* CoH₅LiSc (space group P4/nmm), neutral Co-on-Li antisite (Co_Li), 32-atom host supercell: DFT (PBE) calculated electronic gap between occupied and empty levels 0.000 eV
* AlInN₈Y₆ (space group C2/m), substitutional C on the N site (C_N) (site 3 of 4), 12.5% C doping: DFT (PBEsol) calculated electronic gap between occupied and empty levels 0.000 eV